Calculated properties

PBEsol run on MnCr₂WO₈ (space group Cmmm, No. 65) finished: average DOS within approximately ±0.4 eV of the Fermi level = 0.443 states/eV per atom, spin polarization near EF = 44.94 %, maximum local spin moment = 2.975 μ_B
r²SCAN run on Pd₁₃In₃ (space group Amm2, No. 38), Zn dopant on an In site (next to 1 In and 11 Pd), on 1 of 6 sublattice sites finished: average DOS within approximately ±0.4 eV of the Fermi level = 0.784 states/eV per atom
SCAN+rVV10 run on BaPd₂Al₃ (space group P6/mmm, No. 191), Cu dopant on a Pd site, on 1 of 12 sublattice sites finished: average DOS within approximately ±0.4 eV of the Fermi level = 0.580 states/eV per atom
HSE06 run on ZrAuGaSn (space group Pmmm, No. 47), neutral Au monovacancy, 32 atoms/cell finished: average DOS within approximately ±0.4 eV of the Fermi level = 0.365 states/eV per atom
LDA run on As₁₀Te₃ (space group R3̄m, No. 166), neutral As monovacancy (site 1 of 5), 52 atoms/cell finished: average DOS within approximately ±0.4 eV of the Fermi level = 0.237 states/eV per atom
HSE06 run on LaScAu4In2 (space group R-3m), Ag substituting for Au (14-fold site), 1 in 16 finished: average DOS within approximately ±0.4 eV of the Fermi level = 0.372 states/eV per atom
AM05 run on Fe₂Al₃Si (space group Fd3̄m, No. 227), Ge dopant on a Si site, on 1 of 4 sublattice sites finished: average DOS within approximately ±0.4 eV of the Fermi level = 0.603 states/eV per atom
HSE06 run on SrZn2AlSi (space group I4mm), neutral Si vacancy, 25-atom cell finished: average DOS within approximately ±0.4 eV of the Fermi level = 0.256 states/eV per atom
BEEF-vdW run on Ta₂W₂Se₇Te (space group Pm, No. 6), Sc dopant on a Ta site (next to 5 Se and 1 Te), on 1 of 4 sublattice sites finished: average DOS within approximately ±0.4 eV of the Fermi level = 0.477 states/eV per atom
HSE06 run on SrRhAl₄Si₂ (space group P4/mmm, No. 123) finished: average DOS within approximately ±0.4 eV of the Fermi level = 0.181 states/eV per atom
mBEEF run on ScAuIn₅ (space group P4/mmm, No. 123), neutral In-on-Au antisite defect, 28 atoms/cell finished: average DOS within approximately ±0.4 eV of the Fermi level = 0.412 states/eV per atom
PBEsol run on LaPd₆Bi (space group P4/mmm, No. 123), Li dopant on a Pd site (next to 4 La and 8 Pd), on 1 of 24 sublattice sites finished: average DOS within approximately ±0.4 eV of the Fermi level = 0.346 states/eV per atom
r²SCAN run on Pd₄In₃ (space group R3̄, No. 148), Pb dopant on an In site, on 1 of 12 sublattice sites finished: average DOS within approximately ±0.4 eV of the Fermi level = 0.330 states/eV per atom
r²SCAN run on MgTaN2 (space group I41/amd), C substituting for N, 1 in 16 finished: average DOS within approximately ±0.4 eV of the Fermi level = 0.208 states/eV per atom
HSE06 run on HfZr₅P₆ (space group C2/m, No. 12) finished: average DOS within approximately ±0.4 eV of the Fermi level = 0.431 states/eV per atom
LDA run on D019 Fe₃Ge, Ni dopant on a Fe site, Ni doping level: 5.56% finished: average DOS within approximately ±0.4 eV of the Fermi level = 1.018 states/eV per atom, spin polarization near EF = -29.71 %, total spin magnetic moment of the cell = 35.16 μ_B, maximum local spin moment = 2.104 μ_B
BEEF-vdW run on VCr4Al (space group F-43m), Mn substituting for Cr, 1 in 16 finished: average DOS within approximately ±0.4 eV of the Fermi level = 0.672 states/eV per atom
LDA run on PuPt (space group Cmcm, No. 63), neutral Pu monovacancy, 24 atoms/cell finished: average DOS within approximately ±0.4 eV of the Fermi level = 3.167 states/eV per atom, spin polarization near EF = 85.61 %, total spin magnetic moment of the cell = 57.66 μ_B, maximum local spin moment = 4.750 μ_B
LDA run on Zr₂Ta₂Se₇S (space group P3m1, No. 156), widely separated impurity pair finished: average DOS within approximately ±0.4 eV of the Fermi level = 0.384 states/eV per atom
r²SCAN+SOC run on Ti₆GeSi₂ (space group P31m, No. 157), neutral Ge monovacancy, 54 atoms/cell finished: average DOS within approximately ±0.4 eV of the Fermi level = 0.684 states/eV per atom
HSE06 run on Zr₅NiPt₂ (space group P4̄m2, No. 115) finished: average DOS within approximately ±0.4 eV of the Fermi level = 0.536 states/eV per atom
MS2 run on Ni2Cu4Al9 (space group P-3m1) finished: average DOS within approximately ±0.4 eV of the Fermi level = 0.227 states/eV per atom
HSE06 run on Pt₃Cu₄ (space group R3, No. 146), neutral interstitial B atom, 28 atoms/cell finished: average DOS within approximately ±0.4 eV of the Fermi level = 0.309 states/eV per atom
r²SCAN+rVV10+SOC run on Pd₅AuCu₂ (space group I4/mmm, No. 139), neutral interstitial C atom, 32 atoms/cell finished: average DOS within approximately ±0.4 eV of the Fermi level = 0.707 states/eV per atom
PBEsol run on ordered ScTe₀.₅S₀.₅ (space group P6₃/mmc, No. 194), neutral interstitial O atom, 32 atoms/cell finished: average DOS within approximately ±0.4 eV of the Fermi level = 0.391 states/eV per atom
optPBE-vdW run on ZrSn₃Se₈ (space group P2/m, No. 10), In dopant on a Sn site (site 1 of 2), on 1 of 9 sublattice sites finished: average DOS within approximately ±0.4 eV of the Fermi level = 0.430 states/eV per atom
r²SCAN+rVV10+SOC run on Ba₃Sr₃SnPb₂Ge₃ (space group C2, No. 5) finished: average DOS within approximately ±0.4 eV of the Fermi level = 0.373 states/eV per atom
HSE06 run on Ca₂Cu₂AsSb (space group P6̄m2, No. 187) (remark: doubtful: the average over energy may be far from the value at the Fermi level itself, and can even change the other way) finished: average DOS within approximately ±0.4 eV of the Fermi level = 0.091 states/eV per atom
r²SCAN+rVV10 run on HfFe₅ (space group F4̄3m, No. 216), neutral interstitial C atom, 24 atoms/cell finished: average DOS within approximately ±0.4 eV of the Fermi level = 0.472 states/eV per atom, spin polarization near EF = -21.06 %, total spin magnetic moment of the cell = 47.09 μ_B, maximum local spin moment = 3.112 μ_B
PBEsol run on WCo₃Ni₄ (space group I4/mmm, No. 139) finished: average DOS within approximately ±0.4 eV of the Fermi level = 1.130 states/eV per atom, spin polarization near EF = -34.56 %, maximum local spin moment = 1.718 μ_B
r²SCAN+D3(BJ)-ATM run on W₂Rh₉Zn (space group P4/mmm, No. 123) finished: average DOS within approximately ±0.4 eV of the Fermi level = 0.705 states/eV per atom
LDA run on bismuth oxytelluride (Bi₂O₂Te) (space group I4/mmm, No. 139), Ru dopant on a Bi site, on 1 of 10 sublattice sites finished: average DOS within approximately ±0.4 eV of the Fermi level = 0.220 states/eV per atom, spin polarization near EF = 4.68 %, total spin magnetic moment of the cell = 0.853 μ_B, maximum local spin moment = 0.573 μ_B